## Na–Ti pair (neutral atoms, isolated), for the lowest-energy unrestricted determinant found
scalar-relativistic r²SCAN results
⟨S²⟩ value at R = 0.125 Å: 3.75
⟨S²⟩ value at R = 0.15 Å: 3.75
⟨S²⟩ value at R = 0.2 Å: 0.75
⟨S²⟩ value at R = 0.25 Å: 0.75
⟨S²⟩ value at R = 0.3 Å: 0.76
⟨S²⟩ value at R = 0.35 Å: 0.76

## an isolated pair of neutral O and Sb atoms, lowest electronic state found, spin-unrestricted
scalar-relativistic r²SCAN results
⟨S²⟩ value at R = 1.1 Å: 0.76
⟨S²⟩ value at R = 1.2 Å: 0.76
⟨S²⟩ value at R = 1.3 Å: 0.76
⟨S²⟩ value at R = 1.4 Å: 0.76
⟨S²⟩ value at R = 1.5 Å: 0.76
⟨S²⟩ value at R = 1.6 Å: 0.76